Computed values

Formula, System, Theory, Remark, Effective correlation energy U (charge +1) [eV], Effective correlation energy U (charge 0) [eV], Effective correlation energy U (charge -1) [eV]
interstitial O near the interface of SiO2 on the polar faces of 4H-SiC, "4.9 Å into the 4H-SiC from interface 2, the C face, (000-1), of 4H-SiC against SiO2, bonded to 1 C + 2 Si at charge +2, bonded to 3 Si at charge -2", DFT-r2SCAN, one site in one model; the same calculation in HSE06 missed its lab check, 0.26, 3.11, -1.15